Calculated properties

Task: estimate the vdW-DF-C09 result for Pt₃TeSe₃S₂ [Cm, No. 8] (remark: doubtful: it includes the strain energy of another functional's geometry).
Answer: formation energy referenced to the Cm phases of Pt₃TeS₅ and Pt₃TeSe₅ 11.55 meV atom⁻¹

Q: What does vdW-DF-C09 give for Pt₃TeSe₂S₃ [Cm, No. 8] (remark: doubtful: it includes the strain energy of another functional's geometry)?
A: The formation energy referenced to the Cm phases of Pt₃TeS₅ and Pt₃TeSe₅ is -1.086 meV atom⁻¹.